## Pd3Ni, (0001) slab, about 9 Å thick, with Zn for the outermost Pd
GGA-PBEsol results
work function: 4.69 eV

## ZrIrSi(100) surface [#62], 6.5 Å film
r2SCAN+SOC results
work function: 4.66 eV

## TiSn4Se10, neutral Se monovacancy (site 5 of 5) in a sheet, 30-atom cell
HSE results
work function: 5.06 eV

## Pt8In(100) surface [#139], 16.8 Å film
HSE results
work function: 5.11 eV

## HfAu5 [Cmmm], (010) surface, 12.0 Å film
GGA-PBEsol results
work function: 5.14 eV

## CsCl-type VRu(110) surface, 12.6 Å film
rVV10 results
work function: 4.88 eV

## Fe2Pd8Ag, (100) slab, about 13 Å thick (on the ordered crystal's own axes), with Ni for the outermost Fe
GGA-PBEsol results
work function: 4.96 eV

## DyNbO4(010) surface [#15], 10.9 Å film
GGA-PBEsol results
work function: 5.80 eV

## MgHf4N5(110) surface [#87], 10.0 Å film
GGA-PBEsol results
work function: 2.69 eV

## Sr5Mg [R32], (10-10) surface, 8.1 Å film
GGA-PBEsol results
work function: 2.63 eV

## WRu3CoSi5(110) surface [#99], 4.1 Å film
GGA-PBEsol results
work function: 4.91 eV

## La5InSe4(100) surface [#87], 9.7 Å film
HSE results
work function: 2.69 eV

## TiAl [I41/amd], (001) surface, 13.1 Å film
r²SCAN results
work function: 4.16 eV

## Sc3AsTe(010) surface [#11], 7.9 Å film
TM results
work function: 3.58 eV

## Mg4Co(001) surface [#15], 15.6 Å film
HISS results
remark: doubtful
work function: 3.30 eV

## NiAl5 [P-3m1], (10-10) surface, 9.8 Å film
HSE results
work function: 4.05 eV

## Ta2RuPt(100) surface [#139], 8.1 Å film
GGA-PBEsol results
work function: 4.67 eV

## Co5Cu [P-6m2], (11-20) surface, 7.4 Å film
r²SCAN results
work function: 4.45 eV

## SrNiCuSi(11-20) surface [#160], 6.1 Å film
optPBE-vdW results
work function: 3.52 eV

## PdTeI(001) surface [#131], 8.4 Å film
GGA-PBEsol results
work function: 4.61 eV

## Hf4Ru3Ir(100) surface [#139], 4.6 Å film
HSE results
work function: 4.11 eV

## Pd3Cu(0001) surface [#194], 8.9 Å film
HSE results
work function: 5.11 eV

## HfTi2O(100) surface [#65], 6.9 Å film
HSEsol+SOC results
work function: 4.09 eV

## RuTlOCl4 [#12], ultrathin sheet, 2 layers
optPBE-vdW results
remark: doubtful
work function: 6.83 eV

## Ca2Au2Al, (100) slab, about 15 Å thick (on the ordered crystal's own axes)
r²SCAN results
work function: 2.67 eV

## Ba2UCuO6 [I4/m], (100) surface, 8.5 Å film
HISS results
remark: doubtful
work function: 5.22 eV

## ScZr4Ru5 [P4/mmm], (110) surface, 9.1 Å film
GGA-PBEsol results
work function: 4.28 eV

## YMn4Si2(110) surface [#65], 14.7 Å film
HISS results
work function: 4.83 eV

## Zr3C2O [C2/m], (010) surface, 9.8 Å film
HSE results
work function: 2.56 eV

## La3Al3Si [Imm2], (010) surface, 6.6 Å film
HSE results
work function: 3.32 eV

## Ti2TaIr(110) surface [#123], 4.4 Å film
v2-sregTM results
work function: 4.40 eV

## Ba5AuAg4(110) surface [#123], 5.6 Å film
HISS results
work function: 2.17 eV